## hexagonal CoFe in #187, (11-20) surface, t_film = 8.6 Å
r²SCAN results
remark: doubtful
density of states within about 0.2 eV of the Fermi level: 2.139 states/eV per atom

## L11 NiCu in R-3m, (10-10) surface, 3.6 Å film
GGA-PBEsol results
density of states within about 0.2 eV of the Fermi level: 1.484 states/eV per atom

## tetragonal AuIn₂ in #129, (100) surface, t_film = 5.3 Å
r²SCAN+rVV10 results
density of states within about 0.2 eV of the Fermi level: 0.372 states/eV per atom

## monoclinic HfTiS₂Se₂ in #6
LDA (VWN) results
remark: doubtful
density of states within about 0.2 eV of the Fermi level: 0.157 states/eV per atom

## trigonal HfZrCN in #156, (11-20) surface, t_film = 8.0 Å
GGA-PBE results
density of states within about 0.2 eV of the Fermi level: 0.506 states/eV per atom

## hexagonal MoOs in #187, (11-20) surface, t_film = 8.3 Å
GGA-PBEsol results
density of states within about 0.2 eV of the Fermi level: 0.835 states/eV per atom

## β-brass (CuZn) in #221
revPBE+D3(BJ) results
density of states within about 0.2 eV of the Fermi level: 0.252 states/eV per atom
mean Fermi velocity: 13.45 10⁵ m/s

## Au2AgPd in P-6m2, (11-20) surface, 8.7 Å film
r²SCAN results
density of states within about 0.2 eV of the Fermi level: 0.487 states/eV per atom

## hexagonal niobium diselenide (NbSe₂) in #194, freestanding sheet, thickness of 3 layers
vdW-DF-cx results
density of states within about 0.2 eV of the Fermi level: 0.898 states/eV per atom

## gray antimony (Sb), (0001) surface, t_film = 7.3 Å
WC results
density of states within about 0.2 eV of the Fermi level: 0.096 states/eV per atom

## PtCoO₂ delafossite, (11-20) surface, t_film = 7.0 Å
PBE+U results
density of states within about 0.2 eV of the Fermi level: 0.284 states/eV per atom

## orthorhombic CuIn₄ in #68, (110) surface, t_film = 8.2 Å
GGA-PBEsol results
density of states within about 0.2 eV of the Fermi level: 0.476 states/eV per atom

## cubic LaIn₃ in #221
GGA-PBEsol results
density of states within about 0.2 eV of the Fermi level: 0.566 states/eV per atom
mean Fermi velocity: 4.615 10⁵ m/s

## cubic gold (Au) in #225, (001) surface, t_film = 8.2 Å
GGA-PBEsol results
density of states within about 0.2 eV of the Fermi level: 0.282 states/eV per atom

## orthorhombic platinum digermanide (PtGe₂) in #58, (010) surface, t_film = 9.3 Å
optB86b-vdW results
density of states within about 0.2 eV of the Fermi level: 0.612 states/eV per atom

## Hf2S in P63/mmc, (10-10) surface, 11.7 Å film
GGA-PBEsol results
density of states within about 0.2 eV of the Fermi level: 0.750 states/eV per atom